Computed values

A titanium-for-boron substitution (TiB) in BN (boron nitride) (F-43m, cubic) (charge state 0, S = 1/2, approximately D_2d symmetry) was studied in PBEsol on HSE06 geometries, where its total boron spin population equals 0.09 electrons, its total nitrogen spin population equals 0.10 electrons and its total titanium spin population equals 0.80 electrons.